Within r²SCAN+rVV10 with HSE06 band edges, Al replacing Zn in In2Zn3Se6 [R3] is found to have a (+/0) defect level above the top of the valence band of 1.86 eV and a (+/0) defect level below the bottom of the conduction band of 0.02 eV.

V2IBr3 [C2/m] was studied in r²SCAN+U+rVV10, where its layer exfoliation energy equals 11.8 meV Å⁻², its E_exf equals 51 meV/atom and its E_exf (lower-energy stacking) equals 12.4 meV Å⁻².

Within hybrid DFT (HSE06), the (110) face of chalcopyrite MgGeSb2 (outermost layer Sb, subsurface MgGe, from the bulk band edges) is found to have an E_vac − E_CBM of 3.93 eV.

A small electron polaron in SnHf3O8 [P2] was studied in DFT (r2SCAN), where its self-trapping energy equals 0.54 eV, its level depth from the CBM (E_CBM − E) equals 1.91 eV, its strain energy of the distorted lattice equals 1.37 eV and its hopping energy barrier E_hop equals 0.40 eV.

An interstitial H atom in CaTe2 [Pa-3] was studied in r²SCAN+rVV10 with HSE06 band edges (remark: further charges may be stable), where its (+/-) defect level above the top of the valence band equals 1.15 eV and its (+/-) defect level below the bottom of the conduction band equals 1.44 eV.

Within hybrid DFT (HSE06), a random solid solution of Ca0.9Sr0.1MoO4 [I41/a] is found to have a calculated E_gap of 4.92 eV.

C7H7N2NdO8 [P-1] was studied in r²SCAN+rVV10 (remark: 4f levels left out), where its formation energy relative to the convex hull equals 147 meV/atom and its crystallographic density D_x equals 2.61 g/cm³.

Within hybrid DFT (HSE06), the (101) face of Au5Rb7O2 [Immm] (outermost layer Au, subsurface 2 Rb, from the bulk band edges) is found to have an IP of 3.92 eV.

Within hybrid DFT (HSE06), the (112) face of HgAg2GeS4 [I-42m] (outermost layer S, subsurface Ag2HgGe, from the bulk band edges) is found to have an E_vac − E_CBM of 6.04 eV.

Within r²SCAN with HSE06 band edges, Be replacing B in Sr6YAlB6O18 [R-3] is found to have a number of unpaired electrons (q = +1) of 0.00, a number of unpaired electrons (q = 0) of 1 and a number of unpaired electrons (q = -1) of 0.00.

Within DFT (r2SCAN), the (010) face of Cu3SnP4O16 [Pm] (outermost layer 2 O, subsurface CuSnP2O4 and, on the other side, outermost layer 2 O, subsurface Cu2P2O4) is found to have an averaged surface energy E_surf of 0.51 J/m^2 and an average isotropic surface stress (positive = tensile) of 1.5 N/m.

Within hybrid DFT (HSE06), the (001) surface of SrFe2(P2O7)2 [P-1] (ending in half a plane of SrFe over O, from the bulk band edges) is found to have an IP of 7.30 eV.

Within DFT (r2SCAN), the (110) face of L12 hafnium trialuminide (outermost layer half a plane of Al, subsurface HfAl) is found to have a perpendicular relaxation of the outermost aluminum atoms away from the slab's central plane of -0.08 angstrom.

Within DFT (r2SCAN), the S-Cu pair (S_O–Cu_i) in baddeleyite-type hafnium(IV) oxide (remark: a level of S_O–Cu_i may be missing) is found to have a (4+/2+) defect level above the top of the valence band of 0.70 eV, a (2+/+) defect level above the top of the valence band of 1.46 eV and a (+/-) defect level above the top of the valence band of 3.95 eV.

Within r²SCAN with HSE06 band edges, Al replacing Zr in lanthanum zirconium oxide [C2/m] (in the growth that favours it most) is found to have an E_form (E_F at midgap) of 0.75 eV.

S replacing As in RbGe3As3 [Pnma] (site 4c at 0.12 0.25 0.42, in the growth that favours it most) was studied in r²SCAN+rVV10 with HSE06 band edges, where its E_form (E_F at midgap) equals 1.21 eV.

Within r²SCAN+rVV10, the (110) face of germanium(IV) selenide [Ibam] (outermost layer Se, subsurface Se and 2 Ge) is found to have a γ_surf of 0.13 J/m^2.

Ta on Sc's site in ScTaO4 [Pnc2] was studied in hybrid DFT (HSE06), where its (-/2-) defect level above the top of the valence band equals 5.03 eV and its (-/2-) defect level below the bottom of the conduction band equals 0.21 eV.

Within r²SCAN+rVV10 with HSE06 band edges, an As monovacancy in SiAsTe3 [R-3] (in the growth that favours it most) (remark: From another starting structure this defect rearranged the whole cell, so a lower form exists, its energies are upper limits, and its levels may be wrong) is found to have an E_form (E_F at midgap) of -0.10 eV.

Within DFT (r2SCAN), the (110) surface of Ba5Ru2O9(O2) [C2/c] (ending in Ba (out of Ba3Ru2) over O, half a plane of O, 2 O, Ba2Ru2 (out of Ba3Ru2) and 2 O, from the bulk band edges) is found to have an E_vac − E_CBM of 1.91 eV.

Within DFT (r2SCAN), the (010) face of Y4GeSi3 [Pmm2] (outermost layer Y2Si2, subsurface Y2GeSi) is found to have an electron work function of 3.73 eV.

The (100) face of alpha-Co(dca)2 (outermost layer N (out of 3 N), subsurface half a plane of C, 2 N (out of 3 N) and Co) was studied in DFT (r2SCAN), where its sphere-integrated magnetic moment of the topmost cobalt atoms equals 2.51 μB.

Within DFT (r2SCAN), the (110) face of HfGd2O5 [Cmcm] (outermost layer 3 O, subsurface Hf) is found to have a sphere-integrated magnetic moment of the topmost gadolinium atoms of 6.81 μB.

Within r²SCAN with HSE06 band edges, a Sn-on-Sr antisite defect in orthorhombic strontium tin oxide [Pnma] (remark: further charges may be stable) is found to have a full width at half maximum of the emission band at room temperature for hole capture at charge 0 of 0.60 eV.

Within r²SCAN+rVV10, terbium tritelluride [Cmcm] is found to have an interlayer distance in the bulk crystal of 12.86 angstrom and a d_min (interlayer, atom to atom) of 4.31 angstrom.

Within hybrid DFT (HSE06), the (111) face of cubic double perovskite GaSr2SbO6 (outermost layer half a plane of Ga, subsurface SrO3, from the bulk band edges) is found to have an IP of 5.78 eV.

An O monovacancy in lithium orthogermanate [Cmcm] (site 8f at 0 0.2 0.51) was studied in r²SCAN with HSE06 band edges (remark: further charges may be stable), where its ZPL (e⁻ capture at q = +1) equals 3.67 eV, its relaxation energy for electron capture in charge state +1 equals 1.35 eV, its mean phonon energy E_ph for capture of an electron by the +1 charge state equals 64 meV, its lower bound on the HR factor for electron capture at charge +1 equals 21.1, its classical nonradiative multiphonon (NMP) barrier for electron capture in charge state +1 equals 0.99 eV and its PL peak position for radiative electron capture by the +1 charge state equals 2.32 eV.

A neutral O monovacancy in Cd2BiAg3O6 [C2/m] (site 8j at 0.09 0.35 0.33, O-rich) was studied in DFT (r2SCAN), where its formation energy without structural relaxation equals 2.36 eV and its change in net magnetisation equals 0.0 μB.

C replacing N in AlInN2 [I-42d] (in equilibrium with the phases into which the crystal would decompose) was studied in r²SCAN with HSE06 band edges, where its defect formation energy at the valence band maximum (q = +3) equals 2.25 eV, its defect formation energy at the valence band maximum (q = +2) equals 3.00 eV, its defect formation energy at the valence band maximum (q = 0) equals 3.89 eV and its defect formation energy at the valence band maximum (q = -1) equals 5.36 eV.

Within r²SCAN+U, the (010) face of CrBa2O4 [P21/c] (outermost layer half a plane of Ba2O2, subsurface Ba, pattern: 2 of 2 that end so) is found to have a γ_surf of 0.71 J/m^2.

F replacing Te in Ga3CuAs2Te2 [P-4m2] (in the growth that favours it most) was studied in r²SCAN+rVV10 with HSE06 band edges (remark: further charges may be stable), where its defect formation energy at the valence band maximum (q = +1) equals 1.62 eV, its defect formation energy at the valence band maximum (q = -1) equals 2.81 eV, its defect formation energy at the valence band maximum (q = -2) equals 3.82 eV and its defect formation energy at the valence band maximum (q = -3) equals 5.02 eV.

YCuOSe [P4/nmm] was studied in r²SCAN with HSE06 band edges, where its Fermi-level limit for hole doping measured upward from the top of the valence band equals -0.58 eV and its n-type doping limit (E_CBM − E_F) equals 1.69 eV.